When zabuyelite (Li2CO3) (space group #15) is calculated with a fit to the RPA's screening (on r2SCAN's bands), the range-separation parameter of the model dielectric function is 1.42 Å⁻¹.
When SnGe4O9 (space group #5) is calculated with a fit to the RPA's screening (on r2SCAN's bands), the range-separation parameter of the model dielectric function is 1.36 Å⁻¹.
We ran a fit to the RPA's screening (on r2SCAN's bands) on Mg23Zn8SnS32 (space group #111) and found that its range-separation parameter of the model dielectric function is 1.20 Å⁻¹.
We ran a fit to the RPA's screening (on r2SCAN's bands) on Hg2GeSe4 (space group #82) and found that its range-separation parameter of the model dielectric function is 1.20 Å⁻¹.
When calcite CaCO3 (space group #167) is calculated with a fit to the RPA's screening (on r2SCAN's bands), the range-separation parameter of the model dielectric function is 1.45 Å⁻¹.
We ran a fit to the RPA's screening (on r2SCAN's bands) on spinel HgIn2S4 and found that its range-separation parameter of the model dielectric function is 1.25 Å⁻¹.
We ran a fit to the RPA's screening (on r2SCAN's bands) on CaGeSe2 (space group #14) and found that its range-separation parameter of the model dielectric function is 1.19 Å⁻¹.
When Ca4Al2Si2O11 (space group #5) is calculated with a fit to the RPA's screening (on r2SCAN's bands), the range-separation parameter of the model dielectric function is 1.47 Å⁻¹.
We ran a fit to the RPA's screening (on r2SCAN's bands) on K6HgS4 (space group #186) and found that its range-separation parameter of the model dielectric function is 1.18 Å⁻¹.
When La2(CN2)3 (space group C2/m) is calculated with a fit to the RPA's screening (on r2SCAN's bands), the range-separation parameter of the model dielectric function is 1.32 Å⁻¹.
We ran a fit to the RPA's screening (on r2SCAN's bands) on MoTeSe (space group #164) and found that its range-separation parameter of the model dielectric function is 1.32 Å⁻¹.
We ran a fit to the RPA's screening (on r2SCAN's bands) on InSb2Se (space group P-1) and found that its range-separation parameter of the model dielectric function is 1.13 Å⁻¹.
When ZnBeSi2N4 (space group #7) is calculated with a fit to the RPA's screening (on r2SCAN's bands), the range-separation parameter of the model dielectric function is 1.48 Å⁻¹.
We ran a fit to the RPA's screening (on r2SCAN's bands) on wurtzite ZnSe (space group #186) and found that its range-separation parameter of the model dielectric function is 1.22 Å⁻¹.
We ran a fit to the RPA's screening (on r2SCAN's bands) on MgCd4Te5 (space group I-4m2) and found that its range-separation parameter of the model dielectric function is 1.12 Å⁻¹.
When YWN3 (space group C2/c) is calculated with a fit to the RPA's screening (on r2SCAN's bands), the range-separation parameter of the model dielectric function is 1.35 Å⁻¹.
We ran a fit to the RPA's screening (on r2SCAN's bands) on BIBO (BiB3O6) and found that its range-separation parameter of the model dielectric function is 1.38 Å⁻¹.
When Lu2ZrO5 (space group #15) is calculated with a fit to the RPA's screening (on r2SCAN's bands), the range-separation parameter of the model dielectric function is 1.43 Å⁻¹.
We ran a fit to the RPA's screening (on r2SCAN's bands) on defect chalcopyrite CdAl2Te4 (space group I-4) and found that its range-separation parameter of the model dielectric function is 1.14 Å⁻¹.
When BaP3 (space group #12) is calculated with a fit to the RPA's screening (on r2SCAN's bands), the range-separation parameter of the model dielectric function is 1.24 Å⁻¹.
We ran a fit to the RPA's screening (on r2SCAN's bands) on AgSbS (space group Pnma) and found that its range-separation parameter of the model dielectric function is 1.18 Å⁻¹.
When LiNO3 (space group #167) is calculated with a fit to the RPA's screening (on r2SCAN's bands), the range-separation parameter of the model dielectric function is 1.47 Å⁻¹.
We ran a fit to the RPA's screening (on r2SCAN's bands) on ilmenite-type LiNbO3 (space group R-3) and found that its range-separation parameter of the model dielectric function is 1.40 Å⁻¹.
We ran a fit to the RPA's screening (on r2SCAN's bands) on okayamalite (Ca2SiB2O7) and found that its range-separation parameter of the model dielectric function is 1.49 Å⁻¹.
We ran a fit to the RPA's screening (on r2SCAN's bands) on Ag2InAlSe4 (space group #82) and found that its range-separation parameter of the model dielectric function is 1.19 Å⁻¹.
When β-MoSi2 (space group #180) is calculated with a fit to the RPA's screening (on r2SCAN's bands), the range-separation parameter of the model dielectric function is 1.48 Å⁻¹.
We ran a fit to the RPA's screening (on r2SCAN's bands) on Sr3Al2O6 (space group #15) and found that its range-separation parameter of the model dielectric function is 1.38 Å⁻¹.
When SbB3O6 (space group #5) is calculated with a fit to the RPA's screening (on r2SCAN's bands), the range-separation parameter of the model dielectric function is 1.41 Å⁻¹.
When MgCd2Te3 (space group #9) is calculated with a fit to the RPA's screening (on r2SCAN's bands), the range-separation parameter of the model dielectric function is 1.12 Å⁻¹.
We ran a fit to the RPA's screening (on r2SCAN's bands) on CdAlSbSe (space group #29) and found that its range-separation parameter of the model dielectric function is 1.15 Å⁻¹.
We ran a fit to the RPA's screening (on r2SCAN's bands) on SrLaCuS3 (space group #62) and found that its range-separation parameter of the model dielectric function is 1.29 Å⁻¹.
We ran a fit to the RPA's screening (on r2SCAN's bands) on CaMg2Bi2 (space group #164) and found that its range-separation parameter of the model dielectric function is 1.11 Å⁻¹.